Simulation summary

r2SCAN meta-GGA predicts that Zn₅SeTe₄ (R3m, #160) has a volume of 27 Å^3/atom.

N12 gives CoAuP (P4/nmm, #129) (remark: doubtful: it relaxed to a cell whose proportions differ from the given one's by over 8%) a volume of 13 Å^3/atom.

r2SCAN meta-GGA predicts that Ti₂Ag₃ (C2/m, #12) has a volume of 17 Å^3/atom.

r²SCAN+D4 gives KCuGaBO₄ (I4̄, #82) a volume of 11 Å^3/atom.